rev-vdW-DF2 predicts that NH3 on Cl/Ir(111) at an Cl precoverage of 7.8 atoms/nm² (1.03 nm² surface supercell) (remark: the layer rearranges into a higher form than its reference, and a lower one may exist; the search may have missed a lower arrangement of the layer) has a d_min(N–Ir), adsorbate N to surface Ir of 2.10 Å and a N–H bond length in the adsorbate of 1.04 Å.